According to r2SCAN+rVV10, a free-standing (001) slab of monoclinic (P21/c) ZrO2 with 6 cation layers (2×1, bare, 1 Be for Zr and 1 O vacancy per cell (54 Å²), dopants in the cation layer just beneath the outermost one) (remark: not checked against measurements) has a mean change on doping in the bond vectors of cation layer 1, counted from the face near the dopants of 0.43 angstrom, a mean change on doping in the bond vectors of cation layer 2, counted from the face near the dopants of 0.81 angstrom, a mean change on doping in the bond vectors of cation layer 3, counted from the face near the dopants of 0.22 angstrom, a mean change on doping in the bond vectors of cation layer 4, counted from the face near the dopants of 0.07 angstrom, a mean change on doping in the bond vectors of cation layer 5, counted from the face near the dopants of 0.04 angstrom and a mean change on doping in the bond vectors of cation layer 6, counted from the face near the dopants of 0.02 angstrom.

According to r2SCAN+rVV10, a freestanding (100)-oriented ZrO2 thin film 6 cation layers thick, cut from the ferroelectric orthorhombic Pca2_1 phase (polar axis c, 1 by 2 supercell, bare, Ge_Zr doping at 1 per 51 Å² cell, dopants in the subsurface cation layer) (remark: not checked against measurements; includes the doped film's leaving its phase) has a mean change on doping in the bond vectors of cation layer 1, counted from the face near the dopants of 0.31 angstrom, a mean change on doping in the bond vectors of cation layer 2, counted from the face near the dopants of 0.38 angstrom, a mean change on doping in the bond vectors of cation layer 3, counted from the face near the dopants of 0.37 angstrom, a mean change on doping in the bond vectors of cation layer 4, counted from the face near the dopants of 0.38 angstrom, a mean change on doping in the bond vectors of cation layer 5, counted from the face near the dopants of 0.31 angstrom and a mean change on doping in the bond vectors of cation layer 6, counted from the face near the dopants of 0.20 angstrom.

At the r2SCAN+rVV10 level, a free-standing (001) slab of monoclinic (P21/c) ZrO2 with 6 cation layers (2×1, no adsorbates, 1 La_Zr + 1 F_O / 54 Å², dopants in the outermost cation layer) (remark: not checked against measurements) shows a mean change on doping in the bond vectors of cation layer 1, counted from the face near the dopants of 0.57 angstrom, a mean change on doping in the bond vectors of cation layer 2, counted from the face near the dopants of 0.22 angstrom, a mean change on doping in the bond vectors of cation layer 3, counted from the face near the dopants of 0.07 angstrom, a mean change on doping in the bond vectors of cation layer 4, counted from the face near the dopants of 0.03 angstrom, a mean change on doping in the bond vectors of cation layer 5, counted from the face near the dopants of 0.02 angstrom and a mean change on doping in the bond vectors of cation layer 6, counted from the face near the dopants of 0.02 angstrom.

At the r2SCAN+rVV10 level, a freestanding (111)-oriented Hf0.5Zr0.5O2 thin film 6 cation layers thick, cut from the ferroelectric orthorhombic Pca2_1 phase (polar axis c, Hf and Zr in alternate planes, 1×2 cell, with 2 × (OH⁻ added on the positive face and H⁺ added on the negative face), doped with 1 Si for Hf per 91 Å² cell, dopants in the outermost cation layer at the polarization's negative face) (remark: not checked against measurements) shows a layer-resolved mean bond-vector change on doping, cation layer 1 from the positive polar surface of 0.00 angstrom, a layer-resolved mean bond-vector change on doping, cation layer 2 from the positive polar surface of 0.00 angstrom, a layer-resolved mean bond-vector change on doping, cation layer 3 from the positive polar surface of 0.01 angstrom, a layer-resolved mean bond-vector change on doping, cation layer 4 from the positive polar surface of 0.02 angstrom, a layer-resolved mean bond-vector change on doping, cation layer 5 from the positive polar surface of 0.10 angstrom and a layer-resolved mean bond-vector change on doping, cation layer 6 from the positive polar surface of 0.29 angstrom.

At the r2SCAN+rVV10 level, a freestanding (100)-oriented Hf0.5Zr0.5O2 thin film 6 cation layers thick, cut from the ferroelectric orthorhombic Pca2_1 phase (polar c axis, Hf/Zr ordered in alternate planes, 1 × 2 lateral cell, clean slab, 1 substitutional Zn at Hf sites with 1 vacant O site per 51 Å² cell, dopants in the middle of the slab) (remark: not checked against measurements; the doped film is only metastable) shows a mean bond-vector displacement upon doping in cation plane 1, counted from the undoped film's higher-vacuum-level face of 0.03 angstrom, a mean bond-vector displacement upon doping in cation plane 2, counted from the undoped film's higher-vacuum-level face of 0.06 angstrom, a mean bond-vector displacement upon doping in cation plane 3, counted from the undoped film's higher-vacuum-level face of 0.14 angstrom, a mean bond-vector displacement upon doping in cation plane 4, counted from the undoped film's higher-vacuum-level face of 0.56 angstrom, a mean bond-vector displacement upon doping in cation plane 5, counted from the undoped film's higher-vacuum-level face of 0.52 angstrom and a mean bond-vector displacement upon doping in cation plane 6, counted from the undoped film's higher-vacuum-level face of 0.40 angstrom.

At the r2SCAN+rVV10 level, a freestanding (100)-oriented ZrO2 thin film 6 cation layers thick, cut from the ferroelectric orthorhombic Pca2_1 phase (Ps ∥ c, 1×2 supercell, clean faces, 1 Ti-for-Zr substitution(s) per 51 Å², located in the surface cation layer) (remark: not checked against measurements) shows a mean change on doping in the bond vectors of cation layer 1, counted from the face near the dopants of 0.52 angstrom, a mean change on doping in the bond vectors of cation layer 2, counted from the face near the dopants of 0.24 angstrom, a mean change on doping in the bond vectors of cation layer 3, counted from the face near the dopants of 0.10 angstrom, a mean change on doping in the bond vectors of cation layer 4, counted from the face near the dopants of 0.03 angstrom, a mean change on doping in the bond vectors of cation layer 5, counted from the face near the dopants of 0.01 angstrom and a mean change on doping in the bond vectors of cation layer 6, counted from the face near the dopants of 0.01 angstrom.

At the r2SCAN+rVV10 level, a free-standing TiO2(110) thin film (rutile, P42/mnm, 6 cation layers) ((2×1) surface supercell, unpassivated, 2 Al_Ti + 1 V_O per 38 Å², dopants in the top cation layer) (remark: not checked against measurements) shows a mean change on doping in the bond vectors of cation layer 1, counted from the face near the dopants of 0.54 angstrom, a mean change on doping in the bond vectors of cation layer 2, counted from the face near the dopants of 0.07 angstrom, a mean change on doping in the bond vectors of cation layer 3, counted from the face near the dopants of 0.03 angstrom, a mean change on doping in the bond vectors of cation layer 4, counted from the face near the dopants of 0.02 angstrom, a mean change on doping in the bond vectors of cation layer 5, counted from the face near the dopants of 0.01 angstrom and a mean change on doping in the bond vectors of cation layer 6, counted from the face near the dopants of 0.00 angstrom.

According to r2SCAN+rVV10, a free-standing (-111) slab of monoclinic (P21/c) Hf0.5Zr0.5O2 with 6 cation layers (Hf and Zr in alternate planes, bare, 2 Dy on Hf sites and 1 O vacancy per 44 Å² cell, dopants in the outermost cation layer) (remark: not checked against measurements) has a mean change on doping in the bond vectors of cation layer 1, counted from the face near the dopants of 0.45 angstrom, a mean change on doping in the bond vectors of cation layer 2, counted from the face near the dopants of 0.08 angstrom, a mean change on doping in the bond vectors of cation layer 3, counted from the face near the dopants of 0.02 angstrom, a mean change on doping in the bond vectors of cation layer 4, counted from the face near the dopants of 0.01 angstrom, a mean change on doping in the bond vectors of cation layer 5, counted from the face near the dopants of 0.00 angstrom and a mean change on doping in the bond vectors of cation layer 6, counted from the face near the dopants of 0.00 angstrom.